compound; space group; case; method; remark; result
Nb6WIr; Amm2; Sn substituting for Nb (site 2 of 4), 16.7% Sn; rev-vdW-DF2; -; density of states within about 0.4 eV of the Fermi level 0.776 states/eV per atom
Sr₁₅CaSb₄As₄; Imm2; -; HSE12; -; density of states within about 0.4 eV of the Fermi level 0.386 states/eV per atom
intermetallic Mg₃VRh₄; P4/mmm; neutral vanadium vacancy (Vac_V), supercell of 32 atoms; r2SCAN+D3(BJ)-ATM; -; "density of states within about 0.4 eV of the Fermi level 0.520 states/eV per atom; net spin moment of the cell 0.000 μB; largest spin moment on one atom 0.000 μB"
famatinite Cu3SbS4; I-42m; Nb substituting for Sb, 1 in 4; DFT-PBEsol; doubtful: the average over energy may be far from the value at the Fermi level itself, and can even change the other way; density of states within about 0.4 eV of the Fermi level 0.304 states/eV per atom
intermetallic CoCu₂Al₄; R-3m; neutral Co vacancy (VCo), supercell of 28 atoms; DFT (r2SCAN); -; "density of states within about 0.4 eV of the Fermi level 0.376 states/eV per atom; spin polarisation near the Fermi level -22.62 %; net spin moment of the cell 3.321 μB; largest spin moment on one atom 1.172 μB"
Hf2GaC; R3m; -; MS1; -; density of states within about 0.4 eV of the Fermi level 0.318 states/eV per atom
intermetallic TiMnRuAl; F-43m; Mn-site Mo (MoMn), on 1 of 8 sublattice sites; r2SCAN+rVV10; -; "density of states within about 0.4 eV of the Fermi level 0.653 states/eV per atom; spin polarisation near the Fermi level -29.04 %; largest spin moment on one atom 3.611 μB"
La3Pt4Zn4; C2/m; -; DFT (r2SCAN); -; density of states within about 0.4 eV of the Fermi level 0.495 states/eV per atom
platinum silver fluoride PtAgF₆; P-31c; F-site O (OF), 8.33% O-doped; DFT (r2SCAN); -; density of states within about 0.4 eV of the Fermi level 0.606 states/eV per atom
intermetallic Y₂PdCuAl₄; Amm2; -; r2SCAN+SOC; -; density of states within about 0.4 eV of the Fermi level 0.305 states/eV per atom
Hf₄AuGeN₂; P-6m2; Au-site As (AsAu), on 1 of 4 sublattice sites; DFT (LDA); -; density of states within about 0.4 eV of the Fermi level 0.392 states/eV per atom
scandium rhodium nickel silicide ScRhNiSi₃; C2/m; -; DFT (r2SCAN); -; density of states within about 0.4 eV of the Fermi level 0.350 states/eV per atom
nickel vanadium oxide NiVO₄; C2/m; -; DFT (r2SCAN); -; "density of states within about 0.4 eV of the Fermi level 0.199 states/eV per atom; spin polarisation near the Fermi level 95.08 %; largest spin moment on one atom 0.926 μB"
Zr4Zn3Al; P4/mmm; neutral Al-on-Zn antisite (site 1 of 2), 32-atom cell; DFT-PBEsol; -; density of states within about 0.4 eV of the Fermi level 0.720 states/eV per atom
intermetallic SrHfPt; P4/nmm; -; r2SCAN-L; -; density of states within about 0.4 eV of the Fermi level 0.905 states/eV per atom
purple plague (AuAl2); Fm-3m; -; rev-vdW-DF2; -; density of states within about 0.4 eV of the Fermi level 0.302 states/eV per atom
Y₆GaAs₂Se₃; C2/m; neutral As-on-Se antisite (AsSe) (site 1 of 2), supercell of 36 atoms; DFT (r2SCAN); -; density of states within about 0.4 eV of the Fermi level 0.262 states/eV per atom
lanthanum iridium platinum silicide La₂IrPt₃Si₄; P-4m2; neutral C at an interstitial site (Cᵢ), supercell of 40 atoms; r2SCAN-L; -; density of states within about 0.4 eV of the Fermi level 0.446 states/eV per atom
intermetallic LaAg₂Al₃; P6/mmm; neutral Al-on-Ag antisite (AlAg), supercell of 36 atoms; hybrid DFT (HSE06); -; density of states within about 0.4 eV of the Fermi level 0.277 states/eV per atom
intermetallic La₂Zn₇Ag; Amm2; -; SOGGA; -; density of states within about 0.4 eV of the Fermi level 0.631 states/eV per atom
L12 CrPt3; Pm-3m; Cd substituting for Pt, 1 in 24; DFT (r2SCAN); -; "density of states within about 0.4 eV of the Fermi level 1.037 states/eV per atom; spin polarisation near the Fermi level 52.41 %; net spin moment of the cell 23.66 μB; largest spin moment on one atom 3.193 μB"
intermetallic Zr₂V₃Al; R-3m; Al-site Sn (Sn_Al), on 1 of 4 sublattice sites; r2SCAN+SOC; -; density of states within about 0.4 eV of the Fermi level 1.459 states/eV per atom
intermetallic Fe₄Ir₇Ni; P-3m1; Fe-site Zn (ZnFe) (site 2 of 2), 25% Zn-doped; DFT (LDA); -; "density of states within about 0.4 eV of the Fermi level 1.117 states/eV per atom; spin polarisation near the Fermi level 6.69 %; net spin moment of the cell 6.047 μB; largest spin moment on one atom 2.138 μB"
delafossite PdCoO₂; -; -; DFT (LDA); -; density of states within about 0.4 eV of the Fermi level 0.377 states/eV per atom